First-principles data

When the dissociation of adsorbed RuH(PF₃) into adsorbed Ru(PF₃) and adsorbed H on the Ru/Si-terminated (110) surface of CsCl-type RuSi is calculated with optB88-vdW//rev-vdW-DF2 (remark: the same calculation in rev-vdW-DF2 missed its lab check), the Ea from the adsorbed reactant is 0.59 eV.

When the Nᵢ defect in 4H-SiC (4H polytype, neutral, 1 unpaired electron, 1e20 defects/cm³) is calculated with HSE06 (partly with r²SCAN force constants) + T-matrix and Boltzmann transport (remark: the same calculation in r2SCAN missed its lab check; leaves out scattering by the defect's spin or reorientation; from a small supercell, whose images affect the defect strongly), the average phonon-defect scattering rate at 2 THz due to force-constant changes only is 0.20 ns⁻¹, the average phonon-defect scattering rate at 3 THz due to force-constant changes only is 1.3 ns⁻¹, the average phonon-defect scattering rate at 4 THz due to force-constant changes only is 5.8 ns⁻¹, the average phonon-defect scattering rate at 6 THz due to force-constant changes only is 86 ns⁻¹, the average phonon-defect scattering rate at 8 THz due to force-constant changes only is 100 ns⁻¹ and the average phonon-defect scattering rate at 12 THz due to force-constant changes only is 66 ns⁻¹.